DFT results

crystal; system; method; shortest N(adsorbate)-Rh(surface) bond length [angstrom]; shortest C(adsorbate)-Rh(surface) bond length [angstrom]; maximum change in N–N bond length upon adsorption [angstrom]; maximum change in C–C bond length upon adsorption [angstrom]; largest C-N bond length change upon adsorption [angstrom]
benzotriazole adsorbed on bare Rh(111); molecular adsorption, coverage 1.01 nm⁻²; r2SCAN+rVV10; 2.05; 2.15; 0.140; 0.088; 0.060